DFT results

Formula  Case  Functional  Remark  Result
amorphous indium gallium zinc oxide with an atomic ratio of In:Ga:Zn = 5:1:6  Zn atom (bonded to 4 O; 3.85 Å from the defect) at an O vacancy (charge 0; the missing O was bonded to 4 In; nearest metals In at 1.5 Å, In at 2.1 Å, In at 2.2 Å, In at 2.6 Å and Zn at 3.7 Å)  HSE06 on r2SCAN geometries  such values missed their lab check; a learned potential made the glass  ⁶⁷Zn quadrupole coupling constant (C_Q) 19.2 MHz
hydroxylated (101) face of α-cristobalite (SiO2) bearing 4.9 Q³ silanols per nm²  etch step (*O)3Si(CH3) + HCl(g) → (*O)2SiCl(CH3) + *OH (HCl breaking the Si-O back bond), 1.63 nm² surface cell  HSE06-D3(BJ)//r2SCAN+rVV10  r2SCAN+rVV10 missed its lab check on barriers  forward barrier from the adsorbed state 1.80 eV; transition-state energy minus the sum of the isolated reactant energies 1.33 eV; backward barrier 1.17 eV
*CH3CH(CH3)NC(CH3)O + *O → *CH3CH(CH2)NC(CH3)O + *OH on Co(0001)  -  optB88-vdW//rev-vdW-DF2  not checked against measurements  reaction energy for separately adsorbed reactants and products 0.40 eV
gas-phase reaction AuMe(py) → AuMe + pyridine  py: pyridine  r2SCAN-D4//PBE0-D3(BJ)  this method missed its lab check  bond dissociation energy at 298 K (as an enthalpy) 136.4 kJ mol⁻¹